With transition-state theory on optB88-vdW//r2SCAN+rVV10, we obtain for the reaction Ru(PhEt)(Et-chd) → Ru(PhEt)* + Et-chd* (Ru(PhEt)(Et-chd) = (1-ethyl-1,4-cyclohexadiene)(ethylbenzene)ruthenium) at a full inhibitor layer of trimethoxy(propyl)silane (bound by Si(nPr)(OMe)3 → SiC6H15O3* + ½ H2; 1.9 per nm²), less one molecule per cell, on bare Ru(0001) (1.57 nm² cell, gas at 10 Pa) (remark: not checked against measurements; a by-product's leaving isn't counted; an upper limit; with estimated vibrations) a log10 of the net turnover frequency in s⁻¹ at 150 °C, neglecting competing reactions of 4.2, a log10 of the net turnover frequency in s⁻¹ at 250 °C, neglecting competing reactions of 4.1 and a log10 of the net turnover frequency in s⁻¹ at 350 °C, neglecting competing reactions of 4.1.
Calculations on gas-phase cleavage of the parent ion SbCl₃(OH₂)⁺ into the fragment ion SbCl₂(OH₂)⁺ and atomic Cl with ωB97M-V//ωB97X-D3(BJ) (remark: not checked against measurements) yield an E_diss at 0 K of 0.90 eV.
Calculations on dissociation of adsorbed SiH₂N(CH₃)₂ into SiHN(CH₃)₂* and H* on Si-terminated t-WSi₂(112) (tetragonal) with rev-vdW-DF2 (remark: not checked against measurements; the surface itself rearranges) yield a ΔrE for separately adsorbed species of -0.09 eV.
Calculations on the etch step (*Si)2(*SiH)GeH + HCl(g) → (*Si)(*SiH)GeHCl + *SiH (HCl breaking the Ge-Si back bond) on Si₀.₅Ge₀.₅(100)-(2×1) surface, each dimer atom capped by one H (1.22 nm² cell, Ge site starting with one 1.54 Å bond to H and 2.40, 2.41 and 2.44 Å bonds to Si) with rev-vdW-DF2//r2SCAN+rVV10 (remark: not checked against measurements; one random arrangement of the alloy) yield a binding energy of the reactant on the surface before reaction (negative if bound) of -0.18 eV and an energy change of reaction from isolated reactants to product, best site found of 0.04 eV.
With LAK on r2SCAN geometries, we obtain for a Ga atom (bonded to 3 O; to 4 O without the defect; 1.74 Å from the defect) at an O vacancy (charge 0; the missing O was bonded to 2 In and 1 Ga; nearest metals In at 1.7 Å, Ga at 1.7 Å, In at 1.8 Å, Zn at 3.4 Å and In at 3.8 Å) in amorphous InGaZnO4 of low density (4.75 g/cm³) (remark: such values missed their lab check; a learned potential made the glass) a gallium-71 quadrupolar coupling C_Q of 20.6 MHz.
Calculations on an O vacancy that has trapped two H in amorphous In–Ga oxide of composition In:Ga = 3:1 (site-averaged value) with HISS (remark: a learned potential made the glass; not checked against measurements) yield a vacancy-filling energy per H relative to H₂ gas, with charge 0 empty and 0 filled and the Fermi energy at the conduction-band minimum (negative if favorable) of 0.01 eV and a vacancy-filling energy per H relative to H₂ gas, with charge +2 empty and 0 filled and the Fermi energy at the conduction-band minimum (negative if favorable) of 0.12 eV.
With rev-vdW-DF2, we obtain for CH₂C adsorbed on the Al/Rh termination of RhAl(110) a q_ads (Bader) of -0.88 e, a work function change upon adsorption at one adsorbate per 1.01 nm² of -0.17 eV and a highest-frequency harmonic mode of the adsorbate of 3044 1/cm.
Calculations on an O atom (bonded to 3 In and 1 Zn; 3.96 Å from the defect) at an O vacancy (charge +2; the missing O was bonded to 2 In, 1 Ga and 1 Zn; nearest metals Zn at 2.0 Å, In at 2.2 Å, Ga at 2.3 Å, In at 2.6 Å and Zn at 3.1 Å) in In-Ga-Zn oxide (amorphous, 4:2:3 metal atomic ratio) with HSE06 on r2SCAN geometries (remark: such values missed their lab check; a learned potential made the glass) yield a C_Q(¹⁷O) of -3.94 MHz.